r2SCAN predicts that MgTiCo2B8 (space group Amm2) has a theoretical band-gap energy of 0.00 eV.